Compound & Symmetry & Case & Functional & Remark & Configurational energy (P3m1 ordering taken as zero) [meV/atom] \\
\hline
ZrNbN$_{2}$ & R-3m, rhombohedral & - & LDA (VWN) & doubtful: it includes the strain energy of another functional's geometry & -10.39 \\
ordered ZnSe$_{0.5}$Te$_{0.5}$ & Pmn2$_{1}$, orthorhombic & - & MACE-MPA-0 (machine-learned potential) & - & -3.446 \\
ordered MoS$_{1.5}$Se$_{0.5}$ & P-3m1, trigonal & - & PBE+D3(BJ) & - & 1.401 \\
CsRbZrF$_{6}$ & P-3m1, trigonal & P-3m1 order with 0% unlike pairs & PET-MAD-S 1.6 (machine-learned potential) & - & -4.463 \\